Y₄Pt₄GaSn in P4/m by TPSS => density of states within about 0.4 eV of the Fermi level 0.589 states/eV per atom
Cu2GeTe3 in Cm, Si substituting for Te (next to 2 Cu and 2 Ge), 1 in 15 by DFT-LDA => density of states within about 0.4 eV of the Fermi level 0.300 states/eV per atom
LaCu₂Al₃ in P6/mmm by r²SCAN-L => density of states within about 0.4 eV of the Fermi level 0.314 states/eV per atom
Sc₃Si₂ in P4/mbm, Al replacing Si, 1 in every 12 substituted by r²SCAN+rVV10 => density of states within about 0.4 eV of the Fermi level 0.843 states/eV per atom
LaPdGaN in P4/nmm, neutral La monovacancy, cell size N_atoms = 32 by HSE12 => density of states within about 0.4 eV of the Fermi level 0.219 states/eV per atom
Y₃Ir₂AgIn₃ in P31m, Pd replacing Ir, 1 in every 6 substituted by HSE => density of states within about 0.4 eV of the Fermi level 0.460 states/eV per atom
L10 AuCu in P4/mmm, Cd substituting for Au, 1 in 16 by r²SCAN+SOC => density of states within about 0.4 eV of the Fermi level 0.281 states/eV per atom
CaZn4Al2 in I4/mmm by r²SCAN => density of states within about 0.4 eV of the Fermi level 0.370 states/eV per atom